DFT results

Crystal	Space group	Theory	Atomic volume [A^3/atom]
InY2N3	P-3m1, No. 164	DFT-LDA	13.4